First-principles data

| crystal | symmetry | case | functional | result |
|---|---|---|---|---|
| Al2 Fe5 Si1 | Fmmm | - | GGA-PBEsol | lattice parameter a 5.553 Å; lattice parameter b 5.556 Å; lattice parameter c 11.22 Å |
| As1 Cl3 Zn3 | Pm | tin-on-arsenic substitution, site fraction 1/4 | r²SCAN | lattice parameter a 6.714 Å; lattice parameter b 3.938 Å; lattice parameter c 6.943 Å; avg. dopant–NN distance (4 neighbors) 2.527 Å; volume change per atom 3.257 % |
| Ir4 La1 Se8 | R-3m | chlorine-on-selenium substitution (site 1 of 2), site fraction 1/16 | r²SCAN | lattice parameter a 7.572 Å; lattice parameter c 18.70 Å; avg. dopant–NN distance (3 neighbors) 2.572 Å; volume change per atom 0.341 % |
| Hf2 N3 Zr2 | Cm | oxygen-on-nitrogen substitution (site 3 of 6), site fraction 1/18 | GGA-PBEsol | lattice parameter a 5.521 Å; lattice parameter b 3.183 Å; lattice parameter c 21.20 Å; avg. dopant–NN distance (6 neighbors) 2.334 Å; volume change per atom 0.062 % |
| Ag1 Bi1 Br2 S1 | Cmcm | chlorine-on-sulfur substitution, site fraction 1/6 | r2SCAN+D3(BJ) | lattice parameter a 4.226 Å; lattice parameter b 13.65 Å; lattice parameter c 9.147 Å; avg. dopant–NN distance (4 neighbors) 2.826 Å; volume change per atom 1.701 % |
| TiCuAl | I4mm | Zn substituting for Cu, 1 in 9 | r²SCAN | lattice parameter a 2.843 Å; lattice parameter c 10.66 Å; avg. dopant–NN distance (12 neighbors) 2.716 Å; volume change per atom 0.662 % |
| zincblende GaN | - | cobalt-on-gallium substitution, site fraction 1/16 | r²SCAN | lattice parameter a 4.497 Å; avg. dopant–NN distance (4 neighbors) 1.946 Å; volume change per atom -0.080 % |
| Rb2O | - | (10-10) film, about 14 Å thick | GGA-PBEsol | lattice parameter a 4.142 Å; lattice parameter b 14.66 Å; avg. NN distance r_NN 2.662 Å; vertical distance between the top and bottom atoms 13.41 Å |